manganese tin nitride MnSnN₂ in P3m1, +1.5% biaxial strain in the (0001) plane
functional: DFT-LDA
mean density of states in a window of roughly ±0.2 eV centred on EF: 0.491 states/eV per atom
spin polarization P close to the Fermi level: -16.70 %
largest local magnetic moment (spin contribution): 2.266 Bohr magnetons

Ti-Ni-Ag compound TiNi₂Ag in Fm3̄m
functional: GGA-PBE
mean density of states in a window of roughly ±0.2 eV centred on EF: 0.954 states/eV per atom
mean Fermi speed: 3.387 10⁵ m/s

lithium aluminum niobium oxide LiAlNb₂O₆ in Pmm2, at 4 GPa
functional: LAK
mean density of states in a window of roughly ±0.2 eV centred on EF: 0.280 states/eV per atom

Au-Cu compound AuCu₆ in R3̄m, -1.5% uniaxial strain along [0001]
functional: RPBE
mean density of states in a window of roughly ±0.2 eV centred on EF: 0.301 states/eV per atom